Computed values

Calculations on Zr substituting for Ti in MnTiVSe4 (space group P1) (1 in 4) with DFT (PBEsol) (remark: doubtful: it relaxed to a cell whose proportions differ from the given one's by over 8%) yield a density of states within about 0.4 eV of the Fermi level of 0.501 states/eV per atom, a net spin moment of the cell of 0.056 μB and a largest spin moment on one atom of 3.784 μB.
With MS1, we obtain for Au_In^× in AuCa3Ge2In3 (space group P31m) (27-atom cell, from the pure elements) (remark: doubtful: it includes the strain energy of another functional's geometry) a formation energy of -0.2 eV.
With DFT (PBEsol), we obtain for Cd_In in InPt2S3 (space group P-3m1) (16.7% Cd) a density of states within about 0.4 eV of the Fermi level of 0.283 states/eV per atom.
Calculations on a (110)-oriented surface of AuZr3 (space group P4/mmm) (6.8 Å film) with MS-B86bl yield a work function of 3.6 eV.
Calculations on a (001)-oriented surface of CrSi2 (space group Fddd) (10.5 Å film) with DFT (PBEsol) yield a surface energy of 2.0 J/m².
Calculations on V_Ag^× (site 2 of 2) in Ag2Pd (space group Pnma) (36-atom cell, Pd-rich) with DFT (PBEsol) yield a formation energy of 1.1 eV.
Calculations on AgAuMg2 (space group P4/mmm) with r²SCAN-L yield a density of states within about 0.4 eV of the Fermi level of 0.287 states/eV per atom.
Calculations on V_Ag^× in Ag2CrGaO4 (space group C2/m) (32-atom cell, from the pure elements) with DFT-LDA (remark: doubtful: it includes the strain energy of another functional's geometry) yield a formation energy of 1.1 eV.
With DFT (PBEsol), we obtain for a (001) thin film of CaF4Mg (about 8 Å thick (on the ordered crystal's own axes), with Cl for the outermost F) an ionization energy of 7.3 eV.
Calculations on HfSbY (space group P4/nmm) with revTPSS yield a density of states within about 0.4 eV of the Fermi level of 0.772 states/eV per atom.
With PET-OMat-S (machine-learned potential), we obtain for Mo4NbTi (space group Cmmm) a formation energy of -0.1 eV per atom.
Calculations on CoLa5Sn (space group P4/mmm) with r2SCAN meta-GGA yield a lattice constant a of 4.997 Å and a lattice constant c of 8.285 Å.